Simulation summary

| Formula | System | Theory | O-Ir bond length (min) [Å] | Longest O–Ir bond [Å] | Interatomic distance of the O-Hf bond (substrate to adsorbate) [Å] |
|---|---|---|---|---|---|
| Ir(111), with a quarter layer of O in fcc hollows (2×2) | surface O atom (bonded to 3 Ir, and to Hf of the adsorbate; 0.2 Å above the adsorbate-free surface's top heavy atom) beside intact adsorbed HfCp(NMe2)3, coverage 0.98 per nm² | r2SCAN+rVV10 | 2.13 | 2.17 | 2.25 |